At the PBEsol on HSE06 geometries level, the (Ba$_{\mathrm{Hf}}$ + V$_{\mathrm{O}}$) complex in monoclinic hafnium(IV) oxide (charge +1, spin 1/2, on the O site with 3 Hf at a mean 2.08 Å, about C1 symmetry, nucleus: Hf with 7 O at 2.05 to 2.26 Å, 2.25 Å from the atom with the most spin) (remark: this charge is never the stable one; the isotropic part lacks core polarization) shows a ¹⁷⁷Hf Fermi contact hyperfine interaction of -9.22 MHz and a dipolar ¹⁷⁷Hf hyperfine coupling constant T (A∥ = a$_{iso}$ + 2T) of 0.27 MHz.
At the HSE06 hybrid DFT level, the (F$_{\mathrm{O}}$ + Y$_{\mathrm{Hf}}$) complex in hafnon (hafnium(IV) silicate) (charge -1, spin 1/2, about Cs symmetry, nucleus: Hf with 7 O at 2.10 to 2.23 Å and 1 F at 2.34 Å, 3.3 Å from the atom with the most spin) (remark: this charge is never the stable one; the isotropic part lacks core polarization) shows a ¹⁷⁷Hf Fermi contact hyperfine interaction of 14.2 MHz and a dipolar ¹⁷⁷Hf hyperfine coupling constant T (A∥ = a$_{iso}$ + 2T) of 1.20 MHz.
According to HSE06 hybrid DFT, Sb$_{\mathrm{Hf}}$ in hafnium zirconate (space group Pc, no. 7) (polar orthorhombic phase, Hf and Zr in alternate (001) planes, charge 0, spin 1/2, about C1 symmetry, nucleus: Hf with 7 O at 2.06 to 2.26 Å, 3.69 Å from the atom with the most spin) (remark: this charge is never the stable one; the isotropic part lacks core polarization) has a ¹⁷⁷Hf Fermi contact hyperfine interaction of 4.23 MHz and a dipolar ¹⁷⁷Hf hyperfine coupling constant T (A∥ = a$_{iso}$ + 2T) of 0.64 MHz.
According to HSE06 hybrid DFT, Hf on Si's site next to N on O's site in alpha-quartz SiO2 (space group P3221) (charge +1, spin 1, about C1 symmetry, nucleus: Hf with 5 O at 1.88 to 2.86 Å and 1 N at 2.33 Å, part of the defect, 2.33 Å from the atom with the most spin) (remark: the isotropic part lacks core polarization) has a ¹⁷⁷Hf Fermi contact hyperfine interaction of -21.3 MHz and a dipolar ¹⁷⁷Hf hyperfine coupling constant T (A∥ = a$_{iso}$ + 2T) of -0.44 MHz.